Computed values

HSE06 predicts that Ag substituting for Zn (AgZn) in zinc-blende ZnS (most stable configuration of each charge state) (remark: not checked against measurements) has a formation energy relative to the unstrained crystal at +1.5% hydrostatic volume strain, charge +1, Fermi energy at the valence band edge of -56 meV.
HSE06 gives the Si-vacancy pair (SiSb–VSb) in gallium antimonide (most stable configuration of each charge state) (remark: not checked against measurements) a formation energy relative to the unstrained crystal at +1.5% hydrostatic volume strain, charge +2, Fermi energy at the valence band edge of -76 meV, a formation energy shift for q = +2 at E_F = E_V under +2% in-plane biaxial strain on (001), energetically preferred orientation of 121 meV and a strain-induced shift in formation energy for the lowest-energy defect orientation, uniaxial stress along [110], +1% strain, q = +2, E_F = E_VBM of 29 meV.
HSE06 gives F on N's site next to Zn on Ga's site in wurtzite GaN in P63mc (in its lowest form at each charge) (remark: a charge isn't stable at this strain; not checked against measurements) a formation energy relative to the unstrained crystal at +1.5% hydrostatic volume strain, charge -1, Fermi energy at the valence band edge of -127 meV and a ΔE_form (+2% biaxial strain, (001) plane, q = -1, E_F at VBM) of -259 meV.